Simulation summary

| Crystal | System | Functional | Remark | Result |
|---|---|---|---|---|
| amorphous InGaZnO4 (a-InGaZnO4) | Ga atom (neighbours O at 1.83, 1.84, 1.89 and 1.94 Å; nearest metal Ga at 2.95 Å; 4.51 Å from the defect) at an O vacancy (charge +1; the missing O was bonded to 2 In and 1 Zn; nearest metals In at 1.9 Å, In at 2.2 Å, Zn at 2.5 Å, Ga at 3.4 Å and Ga at 3.6 Å) | r²SCAN | a learned potential made the glass; this form is never the stable one in HSE06 | Ns↑ − Ns↓ in the atom's PAW sphere 0.003 electrons; α minus β p-electron population in the atom's PAW sphere 0.005 electrons; d component of the site-projected spin magnetisation (PAW sphere) 0.002 electrons |
| amorphous In-Zn mixed oxide with a molar In-to-Zn ratio of 1:1 | In atom (neighbours O at 2.08, 2.12, 2.23 and 2.41 Å; nearest metal Zn at 2.94 Å; 1.69 Å from the defect) with the most spin in its sphere at an O vacancy (charge +1; the missing O was bonded to 1 In and 3 Zn; nearest metals In at 1.7 Å, Zn at 2.2 Å, Zn at 2.4 Å, Zn at 2.9 Å and Zn at 3.3 Å) | r²SCAN | a learned potential made the glass; it may ionize in a larger cell; this form is never the stable one in HSE06 | Ns↑ − Ns↓ in the atom's PAW sphere 0.114 electrons; α minus β p-electron population in the atom's PAW sphere 0.072 electrons; d component of the site-projected spin magnetisation (PAW sphere) 0.003 electrons |
| amorphous mixed oxide of indium, gallium and zinc in the atomic proportions 1:4:1 | O atom (neighbours Ga at 1.91 Å (which has 4 O), Zn at 1.99 Å (5 O), Ga at 2.02 Å (5 O), Zn at 2.14 Å (4 O); 2.33 Å from the defect) at an O vacancy holding two H (charge +1; as two H on metals; the missing O was bonded to 3 Ga and 1 Zn; nearest metals Ga at 1.8 Å, Ga at 2.0 Å, Ga at 2.4 Å, Zn at 2.5 Å and Ga at 3.5 Å) | r²SCAN | a learned potential made the glass; the structure isn't a minimum in HSE06; this form is never the stable one in HSE06 | Ns↑ − Ns↓ in the atom's PAW sphere 0.006 electrons; α minus β p-electron population in the atom's PAW sphere 0.103 electrons |
| amorphous In-Ga mixed oxide with a molar In-to-Ga ratio of 1:5 | Ga atom (neighbours O at 1.88, 1.88, 1.96 and 2.00 Å; nearest metal In at 3.00 Å; 2.04 Å from the defect) at an O vacancy (charge +1; the missing O was bonded to 1 In and 2 Ga; nearest metals In at 2.0 Å, Ga at 2.0 Å, Ga at 3.1 Å, Ga at 3.1 Å and Ga at 3.5 Å) | HSE06 on r2SCAN geometries | a learned potential made the glass; this form is never the stable one in HSE06 | Ns↑ − Ns↓ in the atom's PAW sphere 0.052 electrons; α minus β p-electron population in the atom's PAW sphere 0.055 electrons; d component of the site-projected spin magnetisation (PAW sphere) 0.012 electrons |